{"compound": "elemental sulfur", "space_group": "#152", "system": "under 1.5 GPa pressure", "method": "PBE+D3", "remark": "without LO-TO splitting", "top zone-centre optical mode [cm^-1]": 455, "experiment": "S (orthorhombic (rhombic), Fddd) at ambient pressure: highest zone-centre phonon 473 cm⁻¹ (polycrystal, 300 K, Raman-active Ag internal mode, Raman scattering)"}